Crystal  Space group  System  Functional  Remark  Result
PtOsThSi2  P4/nmm  -  r2SCAN  -  bulk modulus 192 GPa
PbMgNa2  P63/mmc  -  r2SCAN  -  density 4.05 g/cm³; energy above competing phases -32 meV/atom; cohesive energy 1.92 eV/atom; states at Fermi level 0.02 per eV per atom
NiHf3Si3  C2/m  -  r2SCAN  -  density 10.13 g/cm³; energy above competing phases -5 meV/atom; cohesive energy 6.28 eV/atom; states at Fermi level 0.37 per eV per atom
Re4Ni3O12  Im-3  -  PBE  -  volume 10.6 Å³/atom
Fe2MnO4  Imma  transition: Curie  r2SCAN+U fit to orders  -  mean-field Curie temperature by the fit to orders 1086 K
Na4HgAs2  R-3m  -  G0W0 with the Wannier-Mott model (from r2SCAN)  estimated for the indirect exciton, with the direct one at 1.83 eV, and with the binding by the Wannier-Mott model  calculated optical gap by G0W0 and the Bethe-Salpeter equation 1.63 eV
Rh3LaB2  P6/mmm  -  the RPA on formation and cohesion (on PBEsol's orbitals)  -  formation energy by the RPA -0.65 eV per atom
Ru4MnSi3  P4/mmm  -  PBE  -  energy of formation -0.54 eV/atom